DFT results

| Crystal | Case | Method | Remark | Result |
|---|---|---|---|---|
| substitutional nitrogen (N_O) near the interface in an amorphous Al2O3-on-InGaZnO4 stack, both layers amorphous | 6.6 Å deep in a-InGaZnO4, measured from interface 2 | hybrid DFT (HSE06) | one site in one model; a metastable level; the glass itself may hold the carrier; includes a wider rearrangement of the stack; an unsure charge correction; its depth differs with its charge; this method missed its lab check | (+3/+2) charge transition level above the VBM of amorphous InGaZnO4 2.27 eV; (+2/+1) charge transition level above the VBM of amorphous InGaZnO4 1.93 eV |
| an O vacancy with added H near the interface of amorphous HfO2 on amorphous InGaZnO4 | 6.3 Å into the amorphous InGaZnO4 from interface 1 | HISS | one site in one model; a metastable level in HSE06; the glass itself may hold the carrier; the passivant doesn't stay bonded at the defect; includes a wider rearrangement of the stack; its depth differs with its charge; the same calculation in HSE06 missed its lab check | (+3/+2) charge transition level above the VBM of amorphous InGaZnO4 3.50 eV |
| missing O atom with H added, near the boundary of amorphous SiO2 on amorphous InGaZnO4 | 3.1 Å deep in a-InGaZnO4, measured from interface 2 | hybrid DFT (HSE06) | one site in one model; a metastable level; the glass itself may hold the carrier; the passivant doesn't stay bonded at the defect; its depth differs with its charge; this method missed its lab check | (+2/+1) charge transition level above the VBM of amorphous InGaZnO4 1.93 eV |